Calculated properties

fourth transition state in the aqueous cleavage of the Ge-O bond of Ge(OH)3-OSiH3 (a cluster model of SiGe's oxide) by two HF, 3 further explicit waters, etchant at 1 mol/L, its parts already together, associative path; at this point: H transfer | ωB97M-V/SMD//B3LYP-D4 | Ge-O Wiberg bond order (bond to the leaving group) 0.48 | intrinsic atomic orbital charge on the central Ge 1.76 e | intrinsic atomic orbital charge on the leaving O -0.90 e
interstitial Sn in amorphous Si3N4, total charge 0, sample mean over the set of cells | r2SCAN (remark: not checked against measurements; a learned potential made the glass; the guest binds to a flaw of the glass in some cells; may be too low, as a lower state was found; an electronic state is unsure; a lower path may be missing) | barrier to migrate 10 Å from its lowest site 6.03 eV
amorphous InGaZnO4, O atom (bonded to 1 In and 3 Zn; 2.53 Å from the defect) at an O vacancy (charge +2; the missing O was bonded to 2 In, 1 Ga and 1 Zn; nearest metals In at 2.3 Å, Zn at 2.4 Å, In at 2.5 Å, Ga at 2.8 Å and Zn at 3.3 Å) | r2SCAN (remark: such values missed their lab check; a learned potential made the glass) | quadrupole coupling C_Q of ¹⁷O 2.06 MHz | field-gradient asymmetry η 0.78
Si dangling bond back-bonded to two Si and one O near the interface of the HfO2/SiO2/Si(001) stack, 0.5 Å into the Si from interface 4, the lower (001) face of Si against SiO2, total charge 0, reaction: among the atoms of Si-H + HF, a step that breaks Si-H, O-H and Hf-F and forms Si-F, Hf-H and H-H | HISS (remark: one path at one site in one model; a more direct path may be much lower; not checked against measurements) | energy of the transition state relative to the neutral passivated site alone and HF in the gas 1.36 eV
gaseous TiH(CH3)Cl2 | ωB97X-D3(BJ) | dipole moment 1.76 D
vitreous Zr2Al2O7, reaction Zr-O + H2O → Zr-OH + H-O of one molecule with one Zr-O bond, attack at the Zr of one ZrO8 unit, 2.06 Å bond taken as typical, leaving O shared by 3 Zr at 111° and 121° to this bond | r²SCAN+rVV10 (remark: barely checked against measurements; a learned potential made the glass; other bonds change too; probably about 0.2 eV too low, to judge by coupled cluster on molecules; the search is unsure in glasses with a metal; the highest of 2 saddles; includes the molecule's move from another atom, where it may react more easily; the attacked bond doesn't fully break; a higher saddle may lie on the way) | activation barrier (from the molecule's lowest state beside the bond) 1.22 eV
gas-phase reaction YFCl2 → YCl2 + F | a collision-limit estimate on PBE0-D3(BJ) (remark: not checked against measurements) | log10 of an upper bound on the high-pressure rate constant in s⁻¹ (200 °C) -54.4 | log10 of an upper bound on the high-pressure rate constant in s⁻¹ (300 °C) -42.0 | log10 of an upper bound on the high-pressure rate constant in s⁻¹ (400 °C) -33.2
amorphous InGaZnO_x (In/Ga/Zn molar ratio 1/1/4), Zn atom (bonded to 3 O; to 4 O without the defect; 2.36 Å from the defect) at an O vacancy holding one H (charge +1; as H on metal; the missing O was bonded to 4 Zn; nearest metals Zn at 1.9 Å, Zn at 2.1 Å, Zn at 2.4 Å, Zn at 2.8 Å and Zn at 2.9 Å) | HSE06 on r²SCAN geometries (remark: such values missed their lab check; a learned potential made the glass) | quadrupole coupling C_Q of ⁶⁷Zn 42.9 MHz
gaseous Sn(vinyl)⁻, anion of: vinyltin | ωB97M-V//ωB97X-D3(BJ) | ground-state spin multiplicity 3
NbP (niobium phosphide) (I41md, tetragonal), isolated [110] nanowire with a diameter of 0.66 nm, made, longitudinal transport at 300 K, one 10-atom Nb5P5 unit per period | PBEsol + non-self-consistent spin-orbit coupling on rescaled r²SCAN geometries (remark: not checked against measurements; partly reconstructed from the ideal cut) | ballistic conductance (Fermi level shifted by -0.2 eV) 3.99 G₀ | ballistic conductance (Fermi level shifted by -0.1 eV) 3.90 G₀ | ballistic conductance (Fermi level shifted by +0.1 eV) 2.98 G₀ | ballistic conductance (Fermi level shifted by +0.2 eV) 1.80 G₀
Al(acac)(CH3)2 adsorbed on Co(0001), acac: acetylacetonate | rev-vdW-DF2 (remark: this method missed its lab check) | adsorption energy (negative if bound) -1.28 eV | formation energy (against Al(s), CH4(g), H2O(g) and H2(g)) 3.40 eV
beta-gallium(III) oxide (C2/m, monoclinic), complex formed by carbon on the oxygen site and germanium on the gallium site (C_O–Ge_Ga), charge -1, at a 4-fold site of O and a 4-fold site of Ga, Cs symmetry | PBEsol at r²SCAN's lattice | bond length C-Ge (at the defect) 1.821 Å
(110)-oriented silicon terminated with one hydrogen per topmost surface atom, reaction Si-H* + SiHCl3 → Si-Cl* + SiH2Cl2, cell footprint 1.25 nm² | rev-vdW-DF2//r²SCAN+rVV10 (remark: not checked against measurements) | reaction energy (from the separated reactants to the adsorbed products) -0.30 eV | reaction energy (from the separated reactants to the separated products) -0.01 eV | desorption energy of the gaseous product 0.28 eV
amorphous SiO2 film surface with an areal OH density of 4.1/nm², reaction O-H* + Ru(cymene)(chd) → O-Ru(cymene)(chd·H)* (Ru(cymene)(chd) = (1,3-cyclohexadiene)(p-cymene)ruthenium) at a full inhibitor layer of acetic acid (bound by AcOH + OH* → C2H3O2* + H2O; 3.4 per nm²), less one molecule per cell,, 1.45 nm² supercell, gas pressure 10 Pa | transition-state theory on optB88-vdW//r²SCAN+rVV10 (remark: not checked against measurements; an unconfirmed saddle; one patch of a glass that a learned potential made; the slab has a lower form; with estimated vibrations) | Arrhenius activation energy of the reaction from the adsorbed state (250 °C) 0.53 eV | log10 of the rate constant of the reaction from the adsorbed state in s⁻¹ (250 °C) 7.4 | log10 of the forward rate per site in s⁻¹, ignoring the reverse reaction (250 °C) 2.1
amorphous InGaZnO_x (In/Ga/Zn molar ratio 2/1/1), In atom (bonded to 6 O; to 5 O without the defect; 3.48 Å from the defect) at interstitial H (charge -1; as H on metal; nearest metals In at 1.8 Å, In at 2.3 Å, Zn at 2.4 Å, Zn at 3.0 Å and Zn at 3.1 Å) | r2SCAN (remark: such values missed their lab check, which had only other elements; a learned potential made the glass; usually not the lowest form at this charge; the sign means little, as η is near 1) | quadrupole coupling C_Q of ¹¹⁵In 121 MHz | field-gradient asymmetry η 0.98
one Bi atom on a free-standing 1H-MoSe2 sheet missing one complete MoSe_6 trigonal prism, relaxed adsorption geometry | r²SCAN+rVV10 (remark: this method missed its lab check) | distance from the sheet's mid-plane 0.00 Å